Calculated properties

Crystal, Space group, Case, Method, Remark, Specific surface energy [J m-2]
Sn3MgLa2Sr2O12, "P1, triclinic", (110) slab, r2SCAN meta-GGA, -, 1.4
Pd6Mg2P, "Immm, orthorhombic", (211) slab, r2SCAN meta-GGA, -, 1.4
BiPd, "P6_3/mmc, hexagonal", (20-21) slab, r2SCAN meta-GGA, perhaps lowered by a distortion, 0.7
Fe14CoAl, Cmmm, (201) surface, r2SCAN meta-GGA, -, 2.6
SnCdAg2Se2S2, "C2, monoclinic", (13-1) slab, r2SCAN meta-GGA, -, 0.4
Sn3In3La2, "Pmmm, orthorhombic", (111) slab, r2SCAN meta-GGA, -, 0.7
PaCl5, "C2/c, monoclinic", (001) slab, r2SCAN+rVV10, -, 0.2
CuHg2GaTe4, I-42m, (102) surface, r2SCAN+rVV10, -, 0.4
W3Al2C, P4132, (110) surface, r2SCAN meta-GGA, -, 2.2
W2Ta3, "I4/mmm, tetragonal", (001) slab, r2SCAN+rVV10, -, 3.2
Sc2Cu17, R-3m, (10-14) surface, r2SCAN meta-GGA, -, 1.6
Zn2SiS4, "I-4, tetragonal", (112) slab, r2SCAN meta-GGA, -, 0.6
Ga4CdSb4Se, "Cm, monoclinic", (30-2) slab, r2SCAN meta-GGA, -, 0.5
Ruddlesden–Popper Al2Nd2SrO7, -, (100) slab, r2SCAN+rVV10, -, 1.8
MoSrBa2O6, "P2_1/c, monoclinic", (111) slab, r2SCAN meta-GGA, -, 0.8
BeMo, "Cmcm, orthorhombic", (130) slab, r2SCAN meta-GGA, -, 3.5